DFT results

Task: estimate the r²SCAN result for Ag8Cd16PtAl7O32 (space group Cm).
Answer: ρ 6.62 g/cm3, E_compound − E_competing phases 131 meV/atom and cohesive energy 4.02 eV atom⁻¹

Task: estimate the r²SCAN+rVV10 result for CuSbS (space group Pnma).
Answer: ρ 5.44 g/cm3, E_compound − E_competing phases 49 meV/atom, cohesive energy 3.53 eV atom⁻¹ and electronic DOS g(E_F) 0.02 per eV per atom

Task: estimate the r²SCAN result for Rb2Tl2V2O7 (rubidium thallium vanadium oxide) (space group P-3m1).
Answer: ρ 5.41 g/cm3, E_compound − E_competing phases -27 meV/atom and cohesive energy 4.86 eV atom⁻¹

Q: What does r²SCAN give for PtIn (space group C2/m)?
A: The ρ is 13.65 g/cm3, the E_compound − E_competing phases is 54 meV/atom, the cohesive energy is 4.61 eV atom⁻¹ and the electronic DOS g(E_F) is 0.33 per eV per atom.

Task: estimate the r²SCAN result for Sn5O2(PO4)2 (space group P-1).
Answer: ρ 4.55 g/cm3, E_compound − E_competing phases 0 meV/atom and cohesive energy 4.88 eV atom⁻¹

Q: What does r²SCAN give for Ba4Pt (space group P2/m)?
A: The ρ is 4.55 g/cm3, the E_compound − E_competing phases is -8 meV/atom, the cohesive energy is 3.23 eV atom⁻¹ and the electronic DOS g(E_F) is 0.51 per eV per atom.

Task: estimate the r²SCAN+rVV10 result for RbCu2Se2 (rubidium copper selenide) (space group I4/mmm).
Answer: ρ 5.60 g/cm3, E_compound − E_competing phases -46 meV/atom, cohesive energy 3.55 eV atom⁻¹ and electronic DOS g(E_F) 0.49 per eV per atom

Task: estimate the r²SCAN+rVV10 result for CdNi7C32O32 (space group R3).
Answer: ρ 1.99 g/cm3, E_compound − E_competing phases 454 meV/atom and cohesive energy 5.78 eV atom⁻¹

Q: What does r²SCAN give for BaAl2O(BO3)2 (space group R32)?
A: The ρ is 3.02 g/cm3, the E_compound − E_competing phases is 18 meV/atom and the cohesive energy is 6.52 eV atom⁻¹.

Q: What does r²SCAN+U give for Mo2O4(PO4) (space group P212121)?
A: The ρ is 3.87 g/cm3, the E_compound − E_competing phases is 22 meV/atom and the electronic DOS g(E_F) is 0.07 per eV per atom.

Task: estimate the r²SCAN+rVV10 result for Ni6InTe2 (space group I4mm).
Answer: ρ 8.94 g/cm3, E_compound − E_competing phases 25 meV/atom, cohesive energy 4.25 eV atom⁻¹ and electronic DOS g(E_F) 0.53 per eV per atom

Task: estimate the r²SCANh result for Cu7InCr8O32 (copper indium chromium oxide) (space group P-1).
Answer: ρ 4.20 g/cm3 and E_compound − E_competing phases 12 meV/atom

Task: estimate the r²SCAN+rVV10 result for CaZn4O5 (calcium zinc oxide) (space group P3m1).
Answer: ρ 4.98 g/cm3, E_compound − E_competing phases 105 meV/atom and cohesive energy 4.18 eV atom⁻¹

Task: estimate the r²SCAN result for ABW-type RbAlSiO4.
Answer: ρ 3.16 g/cm3, E_compound − E_competing phases -49 meV/atom and cohesive energy 5.93 eV atom⁻¹
As measured, it has a density of 3.14 g/cm³.

Q: What does r²SCAN give for LaTaN3 (space group P21/c)?
A: The ρ is 8.79 g/cm3, the E_compound − E_competing phases is 59 meV/atom and the cohesive energy is 6.62 eV atom⁻¹.

Q: What does r²SCAN give for bridgmanite (MgSiO3) (space group Pnma)?
A: The ρ is 4.10 g/cm3, the E_compound − E_competing phases is 201 meV/atom and the cohesive energy is 5.85 eV atom⁻¹.
In the lab, it shows a density of 4.1 g/cm³ (bridgmanite, GdFeO3-type perovskite).